{"formula": "V4MoMn", "sg": "#123", "xc": "r2SCAN meta-GGA", "Néel temperature T_N [K]": 877, "maximum spin wave speed c_max [km s⁻¹]": 72}
{"formula": "Hf3FeRu2", "sg": "#123", "xc": "r2SCAN meta-GGA", "Néel temperature T_N [K]": 412, "mean-field ordering temperature [K]": 530, "magnon band width [meV]": 373, "maximum spin wave speed c_max [km s⁻¹]": 40, "smallest spin wave velocity [km s⁻¹]": 28}
{"formula": "Y2MnInC", "sg": "#123", "xc": "r2SCAN meta-GGA", "Néel temperature T_N [K]": 611, "mean-field ordering temperature [K]": 1120, "magnon band width [meV]": 226}
{"formula": "Li2FeO3", "sg": "C2/m", "xc": "r2SCAN meta-GGA", "Néel temperature T_N [K]": 184, "mean-field ordering temperature [K]": 375, "paramagnetic Curie temperature θ_p [K]": -407, "magnon band width [meV]": 51, "maximum spin wave speed c_max [km s⁻¹]": 18}
{"formula": "TiCrAg", "sg": "#129", "xc": "r2SCAN meta-GGA", "remark": "The state that began with all its spins parallel has lost its moments, and lies 211 meV per spin above this order in r2SCAN, which is far less than parallel spins do in the model. So its spins don't follow the model, and none of these values can be relied on", "Néel temperature T_N [K]": 1860, "mean-field ordering temperature [K]": 3130, "paramagnetic Curie temperature θ_p [K]": -1970, "magnon band width [meV]": 1330, "maximum spin wave speed c_max [km s⁻¹]": 280, "smallest spin wave velocity [km s⁻¹]": 160}
{"formula": "Zr2MnZn", "sg": "P4/mmm", "xc": "r2SCAN meta-GGA", "Néel temperature T_N [K]": 877, "mean-field ordering temperature [K]": 1390, "paramagnetic Curie temperature θ_p [K]": 1320, "magnon band width [meV]": 599}
{"formula": "Eu2SnS4", "sg": "#55", "xc": "r2SCAN+U", "Néel temperature T_N [K]": 17, "mean-field ordering temperature [K]": 24, "paramagnetic Curie temperature θ_p [K]": 11, "magnon band width [meV]": 3.8, "maximum spin wave speed c_max [km s⁻¹]": 0.45, "smallest spin wave velocity [km s⁻¹]": 0.35}
{"formula": "LaYFe2Si2", "sg": "#99", "xc": "r2SCAN meta-GGA", "Néel temperature T_N [K]": 433, "mean-field ordering temperature [K]": 574, "paramagnetic Curie temperature θ_p [K]": 20, "magnon band width [meV]": 608, "maximum spin wave speed c_max [km s⁻¹]": 130, "smallest spin wave velocity [km s⁻¹]": 23}
{"formula": "Ca4BiS2", "sg": "#63", "xc": "r2SCAN meta-GGA", "Néel temperature T_N [K]": 33, "mean-field ordering temperature [K]": 106, "paramagnetic Curie temperature θ_p [K]": 75, "magnon band width [meV]": 338}
{"formula": "Nb6FeIr", "sg": "#200", "xc": "r2SCAN meta-GGA", "Néel temperature T_N [K]": 288, "mean-field ordering temperature [K]": 505}
{"formula": "V2MoPd", "sg": "P4/mmm", "xc": "r2SCAN meta-GGA", "Néel temperature T_N [K]": 225, "maximum spin wave speed c_max [km s⁻¹]": 29}
{"formula": "Ti2IrAu2", "sg": "#65", "xc": "r2SCAN meta-GGA", "Néel temperature T_N [K]": 182, "maximum spin wave speed c_max [km s⁻¹]": 26}